Within rev-vdW-DF2, the sublimation Ga2(mmp)2(Me)4(s) → Ga2(mmp)2(Me)4(g) (molecular crystal, SG P21/c, 2 f.u./primitive cell, hypothetical packing modeled on the In analog) (remark: this method missed its lab check on differences between like compounds; this functional's sublimation energies depend on the pseudopotentials) is found to have a ΔE_sub (static, no vibrations) of 118.0 kJ mol⁻¹, a subl. enthalpy (298 K) of 113.1 kJ mol⁻¹, a cohesive energy of the crystal relative to unrelaxed molecules of 122.4 kJ mol⁻¹ and an energy change on relaxing an isolated molecule from its crystal geometry of -4.4 kJ mol⁻¹.

The removal of one surface atom as GeH(g) on Si0.5Ge0.5(100)-(2×1), with one H on each dimer atom (1.23 nm² cell) was studied in rev-vdW-DF2//r2SCAN+rVV10 (remark: not checked against measurements; an upper bound; one random arrangement of the alloy), where its lowest-energy removal cost among the sites examined, any ligands taken off the surface equals 5.34 eV.

A C atom (in C4F5; bonded to 2 F and C) of reacted hexafluorobutadiene (split into C4F5 (on Hf and O) and F (on Hf)) on bare m-HfO2(-111) surface (adsorbate coverage of 0.76 per nm²) was studied in r2SCAN ΔSCF on r2SCAN+rVV10 geometries (remark: not checked against measurements; other products may be lower; less sure, as electrons probably drifted into a level that the hole pulls down), where its C 1s BE shift (reference: C attached to C and 2 F in C4F6 vapor) equals -0.45 eV and its ΔBE_final-state(C 1s) vs. C bonded to 2 F and C in C4F6(g) equals -0.95 eV.

Within CCSD(T)//ωB97X-D3(BJ), the gas-phase dissociation SnEtCl → SnEt + Cl (remark: not checked against measurements) is found to have a bond strength (BDE, 0 K) of 3.96 eV.

Within DFT-r2SCAN, an O atom (bonded to 2 In and 2 Zn; 3.98 Å from the defect) at an O vacancy (charge +2; the missing O was bonded to 1 In and 3 Zn; nearest metals Zn at 2.0 Å, Zn at 2.0 Å, Zn at 2.3 Å, In at 2.4 Å and In at 3.3 Å) in a-InGaZnO (In:Ga:Zn = 1:1:2) (remark: such values missed their lab check; a learned potential made the glass; includes a lasting rearrangement of the glass) is found to have a ¹⁷O quadrupolar coupling constant C_Q of 1.52 MHz and an EFG tensor asymmetry of 0.82.

Within r2SCAN+rVV10, the removal of one surface atom as CuBr2(g) on initially unpassivated copper (100) surface with bromine adsorbed to an areal density of 3.9 atoms/nm² (1.01 nm^2 surface supercell) (remark: not checked against measurements; an upper bound) is found to have a lowest-energy removal cost among the sites examined, any ligands taken off the surface of 5.47 eV.

the gas-phase reaction Bi(OtBu)3 → Bi(OH)(OtBu)2 + Me2C=CH2 was studied in PBE0-D3(BJ) (remark: not checked against measurements), where its ΔH‡_298K for a single step equals 223.1 kJ mol⁻¹ and its ΔS^‡ for one step at 298 K, 1 bar equals 11 J/(mol K).

Within DFT-PBEsol, ScNiGe in Pnma (DFT-r2SCAN optimised structure, b0 < a0 < c0) is found to have a (ρ₀λ)_a, constant mean free path of 18.9 ×10⁻¹⁶ Ω m², a resistivity–mean free path product for transport along b, constant-λ approximation of 10.5 ×10⁻¹⁶ Ω m², a c-axis ρ₀λ figure of merit in the constant-mean-free-path approximation of 29.5 ×10⁻¹⁶ Ω m² and a ρλ product (constant mean free path, from the direction-averaged conductivity) of 16.5 ×10⁻¹⁶ Ω m².

perovskite (SrTiO3)_4 containing 1 Sr-site La and 1 Ti-site Al (most stable configuration found, (001)-oriented film, +3% epitaxial strain, P1 symmetry, pseudocubic a ≤ b) was studied in DFT-PBEsol (remark: not checked against measurements; for one orientation of the dopants), where its a equals 3.976 Å, its unit-cell edge length b equals 3.976 Å, its lattice constant c equals 3.785 Å, its volume per formula unit equals 59.82 Å3, its average bond angle at anions shared by neighboring octahedra equals 167.0 ° and its largest absolute difference between a cell angle and 90° equals 0.1 °.

the Al(CH3)3/Rh(211) adsorption system was studied in RPBE//rev-vdW-DF2 (remark: the same calculation in rev-vdW-DF2 missed its lab check; some starts fell apart, so it may be short-lived), where its ΔE_ads (negative for stable adsorption) equals -0.77 eV and its formation energy referenced to solid Al and gas-phase CH4 and H2 equals 1.34 eV.

Hydrogen atoms inserted at random interstitial positions in Al (aluminum) in Fm-3m (c = 2.9/100 per lattice site, no phonons, direction-averaged) was studied in PBEsol + Kubo-Greenwood (remark: not checked against measurements), where its residual resistivity ρ0 equals 2.3 micro-ohm cm and its ratio of residual resistivity ρ0 to defect content equals 0.80 μΩ cm per % of sites.

Within scalar-relativistic PBE0, a single gas-phase pair of neutral Ti and Sr atoms (lowest state found, referenced to the free atoms) (remark: not checked against measurements) is found to have an interaction potential at an internuclear distance of 2 Å of 2.346 eV, an interaction potential at an internuclear distance of 2.2 Å of 1.059 eV, an interaction potential at an internuclear distance of 2.4 Å of 0.424 eV and an interaction potential at an internuclear distance of 2.6 Å of 0.131 eV.

Mg_Co at the Σ11 (113)[1-10] symmetric tilt grain boundary in CaF2-type CoSi2 (optimal segregation site, A = 0.94 nm² per solute atom) was studied in DFT-r2SCAN, where its closest Mg-Si separation at the solute atom equals 2.50 Å, its closest Mg-Co separation at the solute atom equals 2.60 Å and its Mg solute Voronoi volume equals 14.4 Å3.

Within LAK, Cl-for-N substitution in a monoclinic ZrO2(010) stack with TiN(001) electrodes on both sides and 5.5 extra O per nm² (electrode surface layer at interface 1, local coordination 5×Ti, areal concentration 9.2×10¹³ cm⁻²) (remark: one site in one model; includes a wider rearrangement of the stack; another form of the defect shifts it differently; only its sign was checked against measurements) is found to have a change in the barrier to electrons at the gate electrode (positive when the effective work function goes up) of -0.09 eV.

Within r2SCAN+rVV10, polar orthorhombic (space group No. 29) Hf0.5Zr0.5O2 with Ge on 6.25% of cation sites and uncompensated V_O on 1.56% of the O sublattice (no applied stress, random alloy modelled by one Hf15Zr15Ge2O63 SQS, single-domain, axis convention: 1 the longest axis, 3 parallel to P on the fluorite-referenced branch) (remark: not checked against measurements) is found to have a 33 component of the piezoelectric stress tensor e of -1.65 C/m2, a 31 component of the piezoelectric stress tensor e of -1.72 C/m2, a 32 component of the piezoelectric stress tensor e of -1.65 C/m2, a 15 component of the piezoelectric stress tensor e of -0.49 C/m2 and a 24 component of the piezoelectric stress tensor e of 0.81 C/m2.

Within DD-PBE0 on HSE06 geometries, a N-on-Al antisite defect in wurtzite aluminum nitride (charge -1, spin 1/2, about Cs symmetry, nucleus: Al with 4 N at 1.87 to 2.06 Å, 3.12 Å from the atom with the most spin, mean of 2 alike) is found to have a ²⁷Al CQ of 8.01 MHz and an integrated spin magnetization in the atom's Voronoi volume of 0.014 electrons.

Within rev-vdW-DF2, the reaction Mo(HN(CH3)2)(N(CH3)2)N* → Mo(N(CH3)2)N* + HN(CH3)2* on Mo/N-terminated β-Mo2N(001) (remark: this method missed its lab check) is found to have an Ea from the adsorbed reactant of 1.07 eV.

Within HSE06 on r2SCAN+rVV10 geometries, layered hexagonal (held flat) AlN with Zn on 8.33% of the cation sites and V on 4.17% of the cation sites (stress-free, one quasi-random Al42Zn4V2N48 cell) (remark: not checked against measurements) is found to have an energy difference from the wurtzite phase, E − E_wurtzite of 214.1 meV per formula unit.

An ordered monolayer of the phosphonic acid C6H7O3P (R-PO(OH)2 → RPO3H* + H*, R = phenyl, H* on a surface anion) on clean alpha-Al2O3 (0001) (packing density 5.11 molecules/nm², 2 per supercell) was studied in r2SCAN+rVV10 on rev-vdW-DF2 geometries (remark: this kind of calculation missed its lab check; such changes were mostly too negative; protons moved, so the layer isn't quite the equation's product; includes a rearrangement of the surface), where its coating-induced vacuum level shift without band bending equals -0.48 eV.

Within HSE06 on r2SCAN geometries, a Zn atom (bonded to 4 O; 2.70 Å from the defect) at an O vacancy (charge 0; the missing O was bonded to 2 In and 1 Ga; nearest metals Ga at 1.6 Å, In at 1.7 Å, In at 2.2 Å, Zn at 2.7 Å and Ga at 2.7 Å) in amorphous In-Ga-Zn oxide (In:Ga:Zn = 1:3:2) (remark: such values missed their lab check; a learned potential made the glass; the sign means little, as η is near 1) is found to have a ⁶⁷Zn quadrupolar coupling constant C_Q of 22.0 MHz.

Within ωB97X-D3(BJ), gaseous VOCl⁻ (quartet, anion of: chlorooxovanadium) is found to have a zero-point energy of 0.086 eV.

F at the fcc Ir Σ5 (210)[001] symmetric tilt GB (A = 0.83 nm² per solute) was studied in DFT-r2SCAN (remark: not checked against measurements; a lower, rearranged form isn't counted; the fracture surfaces are metastable), where its surface binding energy of the solute relative to a substitutional site in bulk Ir, negative for binding, at the most stable site on either fracture surface equals -4.85 eV.

the H3PO4-aided aqueous reaction of water with the SiO2 model cluster Si(OH)2F-OSi(OH)3 that breaks the Si–O bond (3 extra explicit H2O, [etchant] = 1 M, associative pathway) was studied in PBE0-D3(BJ)/SMD//B3LYP-D4 (remark: this method missed its lab check), where its Δ‡G at 25 °C (greatest increase from the reactants or any preceding local minimum) equals 46.6 kJ mol⁻¹ and its log10 of the reaction rate per bond in 1/s from the Eyring equation at 25 °C with 1 M etchant equals 4.6.

Within DD-RSH-CAM, Mo on Al's site in AlSb in F-43m is found to have a zero-phonon energy for hole capture at a centre of charge -1 of 1.08 eV, a relaxation energy for hole capture in charge state -1 of 0.16 eV, an average phonon energy ⟨ħω⟩ for hole trapping at a defect of charge -1 of 28 meV, a Huang–Rhys factor S (lower bound, hole capture, q = -1) of 5.8, a classical NMP hole-capture barrier (initial charge state -1) of 1.31 eV and a PL peak position for radiative hole capture by the -1 charge state of 0.92 eV.